Computed values

With r2SCAN+rVV10, we obtain for Bi3As (R3m, rhombohedral) a monolayer thickness excluding van der Waals radii of 5.51 Å, a monolayer strain on release from the crystal of -3.0 %, a repeat distance per layer in the bulk of 7.75 Å and a nearest atom-pair distance across the interlayer gap of 3.55 Å.
With r2SCAN+rVV10, we obtain for GaSe2 (P-1) a monolayer thickness excluding van der Waals radii of 3.20 Å, a repeat distance per layer in the bulk of 5.48 Å and a nearest atom-pair distance across the interlayer gap of 3.53 Å.
Calculations on Ba2CuGe (R3m, rhombohedral) with r2SCAN+rVV10 yield a monolayer thickness excluding van der Waals radii of 4.12 Å, a monolayer strain on release from the crystal of 0.3 %, a repeat distance per layer in the bulk of 8.74 Å and a nearest atom-pair distance across the interlayer gap of 5.24 Å.
With r2SCAN+rVV10, we obtain for ScOCl (scandium oxychloride) (Pmmn, orthorhombic) a monolayer thickness excluding van der Waals radii of 5.50 Å, a monolayer strain on release from the crystal of 0.0 %, a repeat distance per layer in the bulk of 8.10 Å and a nearest atom-pair distance across the interlayer gap of 3.69 Å.
Calculations on Y3ScC2 (C2/m, monoclinic) with r2SCAN+rVV10 yield a monolayer thickness excluding van der Waals radii of 3.03 Å, a repeat distance per layer in the bulk of 5.99 Å and a nearest atom-pair distance across the interlayer gap of 3.88 Å.
With r2SCAN+rVV10, we obtain for CuI (P4/nmm) a monolayer thickness excluding van der Waals radii of 3.41 Å, a monolayer strain on release from the crystal of -0.4 %, a repeat distance per layer in the bulk of 6.35 Å and a nearest atom-pair distance across the interlayer gap of 4.13 Å.
Calculations on Ba7SrPd3 (Cm, monoclinic) with r2SCAN+rVV10 yield a monolayer thickness excluding van der Waals radii of 3.42 Å, a repeat distance per layer in the bulk of 7.48 Å and a nearest atom-pair distance across the interlayer gap of 4.71 Å.
Calculations on C14H7NaO8 (P-1, triclinic) with r2SCAN+rVV10 yield a monolayer thickness excluding van der Waals radii of 7.66 Å, a repeat distance per layer in the bulk of 6.92 Å and a nearest atom-pair distance across the interlayer gap of 2.18 Å.
With r2SCAN+rVV10, we obtain for Nb2O5 (P21/m) a monolayer thickness excluding van der Waals radii of 7.60 Å, a repeat distance per layer in the bulk of 6.84 Å and a nearest atom-pair distance across the interlayer gap of 2.82 Å.
With r2SCAN+rVV10, we obtain for Ca4C3S (R3m) a monolayer thickness excluding van der Waals radii of 8.73 Å, a monolayer strain on release from the crystal of -0.2 %, a repeat distance per layer in the bulk of 12.21 Å and a nearest atom-pair distance across the interlayer gap of 4.10 Å.
Calculations on RaRe2O8 (P-3m1) with r2SCAN+rVV10 yield a monolayer thickness excluding van der Waals radii of 7.21 Å, a monolayer strain on release from the crystal of 1.5 %, a repeat distance per layer in the bulk of 4.87 Å and a nearest atom-pair distance across the interlayer gap of 3.05 Å.
With r2SCAN+rVV10, we obtain for AgSbS3 (R-3, rhombohedral) a monolayer thickness excluding van der Waals radii of 3.03 Å, a monolayer strain on release from the crystal of -0.2 %, a repeat distance per layer in the bulk of 6.02 Å and a nearest atom-pair distance across the interlayer gap of 3.60 Å.
With r2SCAN+rVV10, we obtain for Ge2O3 (R-3, rhombohedral) a monolayer thickness excluding van der Waals radii of 4.09 Å, a monolayer strain on release from the crystal of 0.0 %, a repeat distance per layer in the bulk of 6.52 Å and a nearest atom-pair distance across the interlayer gap of 3.71 Å.
With r2SCAN+rVV10, we obtain for C9H10HoNO9 (P-1, triclinic) a monolayer thickness excluding van der Waals radii of 14.72 Å, a repeat distance per layer in the bulk of 9.73 Å and a nearest atom-pair distance across the interlayer gap of 1.76 Å.
Calculations on Ta2CSb2 (R-3m, rhombohedral) with r2SCAN+rVV10 yield a monolayer thickness excluding van der Waals radii of 6.89 Å, a monolayer strain on release from the crystal of 0.0 %, a repeat distance per layer in the bulk of 10.79 Å and a nearest atom-pair distance across the interlayer gap of 4.32 Å.
Calculations on GeAs (germanium arsenide) (C2/m, monoclinic) with r2SCAN+rVV10 yield a monolayer thickness excluding van der Waals radii of 5.02 Å, a repeat distance per layer in the bulk of 6.77 Å and a nearest atom-pair distance across the interlayer gap of 3.47 Å.